Calculated properties

LDA run on SnCuO2 (space group #99) (remark: doubtful: it relaxed to a cell whose proportions differ from the given one's by over 8%) finished: density of states within about 0.2 eV of the Fermi level = 0.468 states/eV per atom, mean Fermi velocity = 3.320 10⁵ m/s
PET-OMat-S+D3(BJ) (machine-learned potential) run on InBi2SbTe6 (space group #8) finished: bulk modulus = 36 GPa
PBE run on L12 Pd3Au (space group Pm-3m) (remark: doubtful) finished: density of states within about 0.4 eV of the Fermi level = 1.180 states/eV per atom, energy of mixing from Pd and Au in the Fm-3m structure = -49.38 meV/atom
PBEsol run on fcc Ir (space group Fm-3m) finished: density of states within about 0.4 eV of the Fermi level = 0.863 states/eV per atom
r2SCAN+SOC run on AlIn2ScN4 (space group #8) (remark: doubtful) finished: hole mass (harmonic mean over directions) = 1.185 m_e
revPBE+D3(BJ) run on cubic diamond (C), (110) slab, 15.1 Å film, hydrogen-capped finished: electron affinity = 0.9 eV
LDA run on alpha-SnO (space group P4/nmm), sheet, 2 layers finished: cleavage energy = 0.6 J/m2
LDA run on Si7C (space group #215) finished: volume = 17 Å³/atom
r²SCAN run on NaCuO2 (space group C2/m), (010) surface, 8.3 Å film finished: computed smallest direct gap = 0.785 eV
AM05 run on δ-WN (space group P-6m2), Ta substituting for W, 1 in 18 finished: density of states within about 0.4 eV of the Fermi level = 0.511 states/eV per atom
LDA run on PtTaHfSe6, As dopant on a Se site (next to 1 Hf and 2 Ta) in a sheet, 1 in 18 finished: work function = 4.9 eV
optB88-vdW run on GaIn2P3 (space group #156) finished: computed smallest direct gap = 0.607 eV